Calculated properties

Task: estimate the r2SCAN+rVV10 result for tricarbonyl(trimethylenemethane)ruthenium adsorbed on a full inhibitor layer of bis(dimethylamino)dimethylsilane (bound by SiMe2(NMe2)2 + H* → SiC4H12N* + C2H7N; 1.8 per nm²), less one molecule per cell, on amorphous Al2O3 with 7.2 OH/nm² (surface cell area 1.11 nm²) (remark: one patch of a glass that a learned potential made; the slab has a lower form).
Answer: nearest-neighbour distance from the molecule's O to surface Al 2.43 angstrom, z-position of the precursor Ru relative to the top heavy atom of the undisturbed layer -0.4 angstrom and net QTAIM (Bader) charge of the adsorbed species 0.01 e